Computed values

[HSE06] CaWO4 (calcium tungstate) (C2/c, monoclinic): theoretical max. energy gap near EF = 5.591 eV, theoretical occupied-unoccupied gap = 5.591 eV
[r2SCAN] NbO (niobium monoxide) (Pm-3m, cubic), (110)-oriented surface, 6.9 Å thick film: density of states within about 0.2 eV of the Fermi energy = 0.691 states/eV per atom